Q: What does r2SCAN meta-GGA give for KLuO2 (space group P63/mmc, No. 194) (at 20 GPa)?
A: The V/N is 13.2 Å3/atom.

Q: What does r2SCAN+D3(BJ) give for ZrSn2S2Se4 (space group Cm, No. 8)?
A: The V/N is 25.3 Å3/atom.

Task: estimate the r2SCAN+rVV10 result for Ta4Ru (space group I4/m, No. 87).
Answer: V/N 16.9 Å3/atom

Task: estimate the r2SCAN+D3(BJ) result for TiZrPtS6 (space group P3m1, No. 156).
Answer: V/N 20.2 Å3/atom